{"compound": "monoclinic IrHf₂Si₂", "space_group": "C2/m", "system": "Zn on the Si site, sublattice concentration 1/12", "method": "DFT-r2SCAN", "density of states within about 0.4 eV of the Fermi level [states/eV per atom]": 0.307}
{"compound": "hexagonal MoAs (molybdenum monoarsenide)", "space_group": "P-6m2", "system": "(11-20) surface plane, 8.3-Å-thick slab", "method": "DFT-r2SCAN", "density of states within about 0.2 eV of the Fermi level [states/eV per atom]": 0.812}
{"compound": "hexagonal Ti₅Ge₃", "space_group": "P6₃/mcm", "system": "Co on the Ge site, sublattice concentration 1/12", "method": "DFT-PBEsol", "substitution energy [eV]": 1.78}
{"compound": "ScAs", "space_group": "P63/mmc", "system": "neutral As interstitial, 32-atom cell, Sc-rich", "method": "DFT-r2SCAN", "defect formation energy [eV]": 5.41}
{"compound": "Cs2KTiF6", "space_group": "Fm-3m", "measured": "a = 9.12 Å (cubic elpasolite)", "method": "DFT-PBEsol", "lattice constant a [Å]": 9.050}
{"compound": "LuCuCoP2", "space_group": "I-4m2", "method": "DFT-PBEsol", "volume [Å³ per atom]": 13.5}
{"compound": "tetragonal AlCuPt₂", "space_group": "P4/mmm", "system": "Sb on the Cu site, sublattice concentration 1/8", "method": "DFT-PBEsol", "substitution energy [eV]": 1.50}
{"compound": "monoclinic Si₅C₂Sn₃", "space_group": "Cm", "system": "neutral Sn-on-Si antisite defect (next to 3 Si and 1 Sn), relative to the pure elements, supercell of 30 atoms", "method": "MS-B86bl", "remark": "doubtful: it includes the strain energy of another functional's geometry", "defect formation energy [eV]": 0.47}
{"compound": "hexagonal InTa₄C₂As", "space_group": "P-6m2", "method": "DFT-r2SCAN", "lattice constant a [Å]": 3.244, "lattice constant c [Å]": 13.08}
{"compound": "tetragonal GaCo₂Y₂", "space_group": "P4/mbm", "system": "neutral Ga-on-Co antisite defect, supercell of 30 atoms", "method": "BEEF-vdW", "density of states within about 0.4 eV of the Fermi level [states/eV per atom]": 0.977, "spin polarisation near the Fermi level [%]": -22.55, "net spin moment of the cell [μB]": 4.753, "largest spin moment on one atom [μB]": 0.802}
{"compound": "triclinic Sn₇SiGe₈", "space_group": "P1", "system": "neutral vacancy on the Ge sublattice (site 6 of 8), relative to the pure elements, supercell of 32 atoms", "method": "DFT-HSE06", "remark": "doubtful: it includes the strain energy of another functional's geometry", "defect formation energy [eV]": 2.52}
{"compound": "cubic BiNiLa(110) surface", "space_group": "F-43m", "system": "9.4-Å-thick slab", "method": "DFT-PBEsol", "ionization potential [eV]": 3.40}
{"compound": "AcFBrI", "space_group": "R3m", "system": "sheet, 1 layer", "method": "HSE06+D3(BJ)", "calculated band gap [eV]": 4.68}
{"compound": "monoclinic SnCoHf₂(100) surface", "space_group": "P2₁/m", "system": "10.9-Å-thick slab", "method": "DFT-r2SCAN", "density of states within about 0.2 eV of the Fermi level [states/eV per atom]": 0.692}
{"compound": "Hf2V2C3", "space_group": "C2/m", "system": "Zr substituting for Hf, 1 in 10", "method": "r2SCAN+SOC", "remark": "doubtful: it includes the strain energy of another functional's geometry", "substitution energy [eV]": 0.10}
{"compound": "tetragonal Ni₄CaGe₆(001) surface", "space_group": "I-42m", "system": "4.4-Å-thick slab", "method": "DFT-HSE06", "work function [eV]": 4.42}